Simulation summary

With DFT-r2SCAN, we obtain for the (116) surface of MoSi2-type Hf2Cu (space group I4/mmm) a surface energy per unit area of 2.17 J/m^2.